Simulation summary

According to RPBE//r²SCAN+rVV10, the reaction SiH3(NSi2H6) → SiH3* + NSi2H6* on bare Cu(111) surface (0.88 nm² periodic slab model) (remark: not checked against measurements) has a ΔE, separated reactants → adsorbed products of 1.37 eV.
At the r²SCAN+rVV10//rev-vdW-DF2 level, the dissociation of adsorbed CFO into adsorbed CF and O on W(110) (remark: not checked against measurements) shows a reaction energy at infinite separation of the adsorbed species of -1.89 eV.
According to optB88-vdW//rev-vdW-DF2, the surface reaction NH$_{2}$NH_ads → NH$_{2}$_ads + NH_ads over Rh(111) (remark: not checked against measurements) has a reaction energy at infinite separation of the adsorbed species of -1.20 eV.
According to RPBE//rev-vdW-DF2, the reaction CCHCHCC(CHC)CHO* → CCHCCHO* + CCHCHC* on Ru(10-15) (remark: not checked against measurements) has a reaction energy at infinite separation of the adsorbed species of -0.80 eV.
According to r²SCAN+rVV10//rev-vdW-DF2, the loss of F from Al(N(CH$_{3}$)$_{2}$)F* forming Al(N(CH$_{3}$)$_{2}$)* and F* over RuAl(100) (Al-terminated) (remark: this method puts whole depositions too far uphill) has a reaction energy at infinite separation of the adsorbed species of 0.55 eV.
According to optB88-vdW//r²SCAN+rVV10, the reaction Si-H* + MoO2Cl2 → Si-MoO2Cl* + HCl (with one of its O inserted into a bond of the surface) on H/Si(100)-(2×1) at one H per dimer atom (1.18 nm² periodic slab model) (remark: not checked against measurements; other bonds change too) has a ΔE, separated reactants → adsorbed products of 0.31 eV.
At the optB88-vdW//rev-vdW-DF2 level, the dissociation of adsorbed MoOCl$_{4}$ into adsorbed MoOCl$_{3}$ and Cl on Mo(110) (remark: this method puts whole depositions too far uphill) shows a reaction energy at infinite separation of the adsorbed species of -1.06 eV.
At the rev-vdW-DF2//r²SCAN+rVV10 level, the reaction Ru(tmm)(CO)3 → Ru(tmm)(CO)2* + CO (Ru(tmm)(CO)3 = tricarbonyl(trimethylenemethane)ruthenium) at a full inhibitor layer of butylphosphonic acid (bound by BuPO3H2 + OH* → PC4H10O3* + H2O; 3.4 per nm²), less one molecule per cell, on amorphous TiO$_{2}$ with 4.1 OH/nm² (1.46 nm² periodic slab model) (remark: not checked against measurements; one patch of a glass that a learned potential made; the reference layer relaxed to a lower form) shows a ΔE, separated reactants → adsorbed products of 2.10 eV and a ΔE$_{rxn}$ (separated reactants → separated products) of 2.22 eV.
According to rev-vdW-DF2 on r²SCAN+rVV10 geometries, the reaction Si-N + NH3 → Si-NH2 + H-N of one molecule with one Si-N bond in Si$_{3}$N$_{4}$ (amorphous) (lowest value found among bonds of this type) (remark: the same calculation in r2SCAN+rVV10 missed its lab check on reaction energies; a learned potential made the glass; the attacked bond doesn't fully break) has a ΔE$_{rxn}$ (vs. free molecule + empty glass, negative = favourable) of -0.18 eV.
According to rev-vdW-DF2//r²SCAN+rVV10, the reaction HfCl4 → HfCl3* + Cl* at a full inhibitor layer of ethanol (bound by EtOH → C2H5O* + H*; 5.1 per nm²), less one molecule per cell, on bare C54-phase TiSi$_{2}$(001) (1.57 nm² periodic slab model) (remark: not checked against measurements; the inhibitors move aside, over an unknown barrier; the slab has a lower form) has a ΔE, separated reactants → adsorbed products of -0.97 eV.
At the optB88-vdW//rev-vdW-DF2 level, the surface step SiI$_{2}$OH(ads) → SiI$_{2}$(ads) + OH(ads) on CsCl-structured RuSi(110) with mixed Ru/Si termination (remark: not checked against measurements) shows a reaction energy at infinite separation of the adsorbed species of 1.02 eV.
At the optB88-vdW//rev-vdW-DF2 level, the dissociation of adsorbed COOH into adsorbed COH and O on Ir(211) (remark: not checked against measurements) shows a reaction energy at infinite separation of the adsorbed species of -0.12 eV.
According to RPBE//rev-vdW-DF2, the reaction TaBr* → Ta* + Br* on Al-terminated Al3Ta(110) (remark: this method puts whole depositions too far uphill) has a reaction energy at infinite separation of the adsorbed species of 0.83 eV.
According to RPBE//r²SCAN+rVV10, the etch step *ReCl3 + *Cl → ReCl4(g) (the Re is an adatom, and takes Cl from the terrace) on Re(0001) bearing 3.8 terrace Cl per nm² (in-plane supercell area: 1.05 nm2) (remark: not checked against measurements; the open-shell product is less sure) has a reaction energy with the separated products as the final state of 3.33 eV and a desorption energy of the gaseous product from its lowest adsorbed form found of 2.88 eV.
According to optB88-vdW//r²SCAN+rVV10, the reaction [C2H3O2]* + MoO2Cl2 → Cl* + [C2H3O2]MoO2Cl at a full inhibitor layer of acetic acid (bound by AcOH + OH* → C2H3O2* + H2O; 0.7 per nm²) on methylated amorphous SiO2 (a model of SiOCH), with 2.8 Si-CH3 and 1.4 OH per nm² (1.45 nm² cell) (remark: not checked against measurements; one patch of a glass that a learned potential made; the slab may have a lower form) has a ΔE, separated reactants → adsorbed products of -0.55 eV and a ΔE$_{rxn}$ (separated reactants → separated products) of 0.30 eV.
At the optB88-vdW//rev-vdW-DF2 level, the reaction C2H5* → CH3* + CH2* on Si-terminated Mo3Si(110) (remark: not checked against measurements) shows a reaction energy at infinite separation of the adsorbed species of 0.30 eV.